Computed values

* the aqueous cleavage of the Si-H bond of Si(SiH3)(OH)2-H (a cluster model of silicon) by HF2⁻ with NH4⁺, 3 further explicit waters, etchant at 1 mol/L, its parts already together, associative path: LC-ωPBE-D3(BJ)/SMD//B3LYP-D4 (remark: this method missed its lab check) complexation free energy at 25 °C (reactant complex minus separated reactants) 18.5 kJ/mol, free energy of the Si–F bond-forming transition state TS1 relative to the isolated reactants at 25 °C 50.2 kJ/mol, relative Gibbs energy of the intermediate adduct (25 °C, separated reactants taken as zero) 36.1 kJ/mol, free energy of the second transition state (Si–H bond breaking with 2 hydrogen transfers) with respect to the isolated reactants at 25 °C 70.0 kJ/mol, G_rel of the product complex (25 °C, reference: infinitely separated reactants) -81.2 kJ/mol